formula; symmetry; system; theory; remark; result
monoclinic Al5ZrC6; C2/m, No. 12; -; MACE-MPA-0 (machine-learned potential); -; lowest optical phonon at the zone centre (negative if imaginary) 104.7 cm⁻¹
orthorhombic ordered Ta0.25Nb0.75P; Pmm2, No. 25; -; MACE-MPA-0 (machine-learned potential); -; lowest optical phonon at the zone centre (negative if imaginary) 81.79 cm⁻¹
Lu12FeNi2Ga2; I4/mmm; -; DFT-PBE; -; magnetic moment 0.0 μB per atom
orthorhombic AlIn2PAs2; Imm2, No. 44; -; optB86b-vdW; -; hole mass (harmonic mean over directions) 0.109 m_e
trigonal TaSi7C4Ge4; P3m1, No. 156; -; SevenNet-l3i5 (machine-learned potential); without LO-TO splitting; highest zone-center phonon 836 cm⁻¹
GeWTe3; -; two-dimensional (2D) nanosheet, in the GeCrTe3 lattice; HSEsol; doubtful: the step to a band edge, which was taken from another method's bands, may not hold here; electron affinity 4.4 eV
BaMn2B2O7; P1; -; PBE+U; -; magnetic moment 0.7 μB per atom
orthorhombic ZrO2; Pca21, No. 29; -1.2% [100] uniaxial strain; DFT-r2SCAN; -; "energy relative to the unstrained cell 1.658 meV/atom; uniaxial stress, positive in tension -3.739 GPa"
rhombohedral SrPbF4; R-3m, No. 166; in the BaSrF4 lattice; DFT-PBEsol; -; lowest optical phonon at the zone centre (negative if imaginary) 54.43 cm⁻¹
tetragonal MnW; P4/mmm, No. 123; -; DFT-PBE; -; magnetic moment 0.0 μB per atom
monoclinic ordered Sn0.25Ge0.625Si0.125; Pm, No. 6; +1.5% [100] uniaxial strain; PBE+D3(BJ); -; "energy relative to the unstrained cell 1.558 meV/atom; uniaxial stress, positive in tension 1.264 GPa"
Ge7S3Se4; R3m; R3m order with 14% unlike pairs; DFT-PBEsol; -; calculated band gap 0.3 eV